Calculated properties

| Crystal | System | Theory | A_iso(¹³C) [MHz] | b(¹³C) (where A∥ = a + 2b) [MHz] | Spin density integrated over the atom's Voronoi cell [electrons] |
|---|---|---|---|---|---|
| diamond (carbon) | (S_C–S_C) defect complex, charge +1, spin 1/2, about C2h symmetry, nucleus: C with 4 C at 1.52 to 1.55 Å, 3.91 Å from the atom with the most spin, mean of 4 alike | DD-PBE0 on HSE06 geometries | 6.77 | 0.69 | 0.007 |
| 4H-silicon carbide | (Cl_C–C_Si) defect complex, 4H polytype, charge +2, spin 1/2, on the hexagonal site of Si and the quasi-cubic site of C, about Cs symmetry, nucleus: C with 1 C at 1.57 Å and 3 Si at 1.91 to 1.95 Å, 1.57 Å from the atom with the most spin, mean of 2 alike | DD-PBE0 on HSE06 geometries | -14.6 | 1.80 | 0.019 |